At the DFT (r2SCAN) level, the O vacancy in tetragonal rutile tin dioxide (charge +2, atom: Sn with 5 O at 1.97 to 2.05 Å, 2.3 Å from the defect) shows a QTAIM atomic charge of Sn in the ground state of 2.48 e and a Bader charge difference Δq of Sn (defective minus pristine crystal) of -0.10 e.